Computed values

1. Fe₂Pd₃Cu (P4/mmm), with the lattice vectors of Fe₂Pd₃Au: LDA calculated band gap 0.00 eV
2. In₄NSbPAs (Cm), uniaxial strain ε = -0.75% along [010]: PET-OMat-S+D3(BJ) (machine-learned potential) volume 25.2 Å³/atom
3. Ba₃Ca₂Bi₂O₂ (P4̄m2), with the lattice vectors of Sr₃Ca₂Bi₂O₂: WC calculated band gap 0.20 eV
4. tin diselenide (SnSe₂) (R3̄m): rVV10 density of states within about 0.4 eV of the Fermi level 0.389 states/eV per atom
5. low-pressure magnesium boron nitride, (0001) biaxial strain, ε = -3%: r²SCAN calculated band gap 2.18 eV
6. SnSi₃ (Cm): GGA-PBEsol volume 23.3 Å³/atom
7. SnInSeS (R3m): GGA-PBEsol volume 24.2 Å³/atom
8. In2Ga2AsSb3 (Pmm2), +2% biaxial strain in the (100) plane, other dimensions held: rev-vdW-DF2 energy relative to the unstrained cell 7.674 meV/atom, mean in-plane stress, positive in tension 1.882 GPa
9. Ni₄Au (R3̄m), P = 6 GPa: HSEsol (remark: doubtful: the cell isn't fully relaxed) net magnetic moment 0.70 μB/atom
10. Al₄BP₅ (I4̄m2): EV93 hole mass (harmonic mean over directions) 0.394 m_e
11. Cs₂SeI₄ (I4/mmm), (001) biaxial strain, ε = -1.5%: DD-RSH-CAM calculated band gap 3.50 eV
12. CaY₂Cu₂Au (I4mm), with the lattice vectors of CaY₂Pt₂Au: GGA-PBEsol lowest optical phonon at the zone centre (negative if imaginary) 32.59 cm⁻¹